Crystal & Case & Method & Remark & Ionisation energy [eV] \\
\hline
B$_2$CSe & sheet & revPBE & doubtful & 3.24 \\